First-principles data

[LAK on r²SCAN geometries] amorphous InGaZnO4 of low density (5.24 g/cm³), O vacancy (charge +1; the missing O was bonded to 1 Ga and 2 Zn; nearest metals Ga at 1.5 Å, Zn at 1.8 Å, Zn at 2.1 Å, Zn at 3.4 Å and Ga at 3.6 Å) (remark: not checked against measurements; a learned potential made the glass; this form is never the stable one in HSE06): rms EPR linewidth ΔB_rms (whole pattern, In, Ga and H hyperfine structure) = 39.3 mT, overall ESR hyperfine broadening from In, Ga and H nuclei (standard deviation σ, single dominant nucleus excluded) = 12.3 mT, spin participation ratio (as a fraction of a cell of about 170 atoms) = 0.047